First-principles data

When a surface O atom (bonded to 3 Hf, and to Sn of the adsorbate; 1.6 Å below the adsorbate-free surface's top heavy atom) beside the adsorbed product of the step O-H* + Sn(NMe2)4 → O-Sn(NMe2)3* + HNMe2 on (-111)-oriented monoclinic HfO₂ with a hydroxylated surface holding 2.3 terminal OH, 2.3 bridged OH and 2.3 H₂O per square nanometre (adsorbate coverage of 0.76 per nm²) is calculated with r²SCAN on r²SCAN+rVV10 geometries (remark: the product may have lower forms), the Bader charge of O (ground state) is -1.33 e and the Bader charge of O (with the core hole, counting its charge) is -0.82 e.